Computed values

compound; method; interfacial work of separation [J/m^2]; shortest interfacial contact distance [Å]; interface dipole potential step ΔV [eV]
Fm-3m NaI(100) on F-43m ScAuSn(110), fit 3; r²SCAN+rVV10; 0.448; 2.97; -0.804